DFT results

MgGeSb$_{2}$ in Pna2$_{1}$, no. 33, (001) biaxial strain, ε = +0.5% by GGA-PBEsol => average volume per atom 31.4 Å³/atom
ordered Hg$_{0.25}$Cd$_{0.75}$S$_{0.5}$Te$_{0.5}$ in P3m1, no. 156 by PET-OMat-S (machine-learned potential) (remark: without LO-TO splitting) => maximum zone-center phonon frequency (no LO-TO splitting) 264 cm^-1
YAl2N3 in Cmc21 by GGA-PBEsol => average volume per atom 12.4 Å³/atom
ordered Cd$_{0.5}$Zn$_{0.5}$Se$_{0.5}$Te$_{0.5}$ in R3m, no. 160, (10$\bar{1}$0) biaxial strain, ε = -1.2% by PET-OMat-S (machine-learned potential) (remark: without LO-TO splitting) => maximum zone-center phonon frequency (no LO-TO splitting) 200 cm^-1
Y2TaNO8 in Cm by DFT-LDA (remark: doubtful: it includes the strain energy of another functional's geometry) => enthalpy of formation -2.61 eV/atom
TaWN$_{2}$ in Imm2, no. 44 by r2SCAN meta-GGA => average volume per atom 10.5 Å³/atom
Zn₂AsBr in R3m, No. 160 by PBE+D3 => average volume per atom 25.6 Å³/atom
Y$_{4}$As$_{2}$Te$_{3}$ in P$\bar{6}$m2, no. 187 by GGA-PBEsol => mass per unit volume 5.444 g cm⁻³, nearest-neighbor distance averaged over all atoms 2.963 angstrom, a 8.951 angstrom, cell length c 3.905 angstrom, avg. NN distance at the Te site (4 neighbors) 2.899 angstrom
Li2Pt7Pd7 in Cm, -1.6% biaxial strain in the (010) plane by PET-OMat-S (machine-learned potential) => average volume per atom 14.8 Å³/atom
trinickel silicide in Pm$\bar{3}$m, no. 221 by GGA-PBEsol => mean carrier speed at the Fermi energy 1.680 10⁵ m/s
HfNbO4 in P-4m2 by DFT-LDA => density of states within about 0.2 eV of the Fermi energy 0.648 states/eV per atom
TaMo3S8 in Imm2 by PBE+D3(BJ) => a 3.191 angstrom, lattice constant b 23.89 angstrom, cell length c 5.530 angstrom, mass per unit volume 5.714 g cm⁻³, nearest-neighbor distance averaged over all atoms 2.410 angstrom, shortest Mo–neighbor distance in the first coordination shell 2.406 angstrom
WPBr in P$\bar{6}$m2, no. 187 by rev-vdW-DF2 => a 3.192 angstrom, cell length c 12.52 angstrom, mass per unit volume 8.861 g cm⁻³, nearest-neighbor distance averaged over all atoms 2.559 angstrom
ordered MoS$_{0.75}$Se$_{1.25}$ in P3m1, no. 156 by r2SCAN meta-GGA => theoretical minimum vertical band gap 1.251 eV
YSc$_{2}$Ga$_{3}$N$_{6}$ in P3m1, no. 156, at p = 6 GPa by SevenNet-0 (machine-learned potential) => average volume per atom 10.9 Å³/atom
Sn$_{6}$Ge$_{5}$Si in Cm, no. 8 by PW91 => enthalpy of formation 0.06 eV/atom
ordered Mg$_{0.25}$Zn$_{0.75}$O in P3m1, no. 156, (0001) biaxial strain, ε = -3% by rigid-ion Morse (force field) => energy relative to the unstrained structure 12.94 meV atom⁻¹, mean in-plane stress σ$_{∥}$ (positive = tensile) -6.170 GPa
Ba2SrNb3O9 in P4/mmm by r2SCAN meta-GGA (remark: doubtful: it includes the strain energy of another functional's geometry) => enthalpy of formation -3.12 eV/atom
RhAg$_{4}$ in I4/m, no. 87 by DFT-LDA => average volume per atom 15.5 Å³/atom
GaAsP$_{2}$Te$_{6}$ in R3, no. 146 by DFT-LDA (remark: doubtful: the gap is so narrow that the bands may be crossed or inverted) => theoretical energy band gap 0.02 eV
FeCo$_{2}$Pt in Pmm2, no. 25, +2.4% [010] uniaxial strain by GGA-PBEsol => average volume per atom 12.1 Å³/atom
CaAl$_{2}$SnO$_{6}$ in R32, no. 155, at p = 15 GPa by GGA-PBEsol => theoretical energy band gap 1.35 eV
AgCu3As4S4 in Pm, -3% biaxial strain in the (001) plane by GGA-PBEsol => average volume per atom 19.2 Å³/atom
HfPtS$_{4}$ in P2/m, no. 10, (100) biaxial strain, ε = -3.6% by GW (G0W0 from PBE) => theoretical minimum vertical band gap 1.461 eV
GeBiSbTe₄ in Cm, No. 8 by optB88-vdW => average volume per atom 33.1 Å³/atom
SrPbSc$_{4}$O$_{8}$ in Amm2, no. 38 by HSE06 hybrid DFT => theoretical energy band gap 3.79 eV
Ge$_{11}$Si in Cm, no. 8, (010) biaxial strain, ε = +0.5% by PET-OMAD-S (machine-learned potential) => average volume per atom 22.7 Å³/atom
HfB2 in P6/mmm, on the lattice of TaB2 by GGA-PBE => wavenumber of the lowest-lying optical phonon at the Brillouin zone centre (negative if imaginary) 497.9 cm^-1
PtCuCo in F$\bar{4}$3m, no. 216 by GGA-PBEsol => enthalpy of formation 0.52 eV/atom
K2NiF4-type C2S in I4/mmm, no. 139 by r2SCAN meta-GGA => CBM effective mass 0.62 m₀
ilmenite-type manganese metastannate, (0001) biaxial strain, ε = -0.75% by DFT-LDA => maximum spin magnetic moment on a single atom 4.731 μB
lead(IV) sulfide in I4/mcm, no. 140, (100) biaxial strain, ε = -1% by SevenNet-l3i5 (machine-learned potential) => average volume per atom 24.1 Å³/atom